First-principles data

r2SCAN gives La5Mg4Ag (space group #123) a mean Bader charge on lanthanum atoms of 0.77 e, a mean Bader charge on magnesium atoms of -0.60 e and a mean Bader charge on silver atoms of -1.45 e.

r2SCAN predicts that Y2RhSi2 (space group #127) has a mean Bader charge on yttrium atoms of 1.55 e, a mean Bader charge on rhodium atoms of -1.21 e and a mean Bader charge on silicon atoms of -0.95 e.

r²SCAN+rVV10 gives Bi3InSe6 (space group P21/m) a mean Bader charge on bismuth atoms of 1.11 e, a mean Bader charge on indium atoms of 1.22 e and a mean Bader charge on selenium atoms of -0.76 e.

r²SCAN+U predicts that CoP3O9 (space group #56) has a mean Bader charge on cobalt atoms of 1.95 e, a mean Bader charge on phosphorus atoms of 3.90 e and a mean Bader charge on oxygen atoms of -1.52 e.

r2SCAN gives hexagonal Eu2O3 a mean Bader charge on europium atoms of 2.02 e and a mean Bader charge on oxygen atoms of -1.35 e.

r2SCAN predicts that ZrTi2Ni2Pd2As4 (space group #6) has a mean Bader charge on zirconium atoms of 1.61 e, a mean Bader charge on titanium atoms of 1.46 e, a mean Bader charge on nickel atoms of -0.15 e, a mean Bader charge on palladium atoms of -0.42 e and a mean Bader charge on arsenic atoms of -0.85 e.

r2SCAN predicts that La2Pt9Ga16 (space group #71) has a mean Bader charge on lanthanum atoms of 1.63 e, a mean Bader charge on platinum atoms of -1.35 e and a mean Bader charge on gallium atoms of 0.56 e.

r2SCAN gives Ti4Ta2Sn3C3 (space group #15) a mean Bader charge on titanium atoms of 1.48 e, a mean Bader charge on tantalum atoms of 1.36 e, a mean Bader charge on tin atoms of -0.82 e and a mean Bader charge on carbon atoms of -2.06 e.